DFT results

[HSE06] (001) In2Al surface (C2/c), 11.1 Å film (remark: doubtful): density of states N(E) averaged over approximately E_F ± 0.2 eV = 0.419 states/eV per atom
[HSE06] Mo4S3Se2Te3 (Pm): calculated largest E_g near the Fermi energy = 1.157 eV, calculated highest occupied to lowest unoccupied eigenvalue gap = 1.157 eV
[PBEsol] MgLa2SiO6 (I4/m), (100) surface, 5.4 Å film: calculated energy band gap = 3.6 eV
[PBEsol] CaZrO3 (R-3): calculated smallest direct gap = 4.857 eV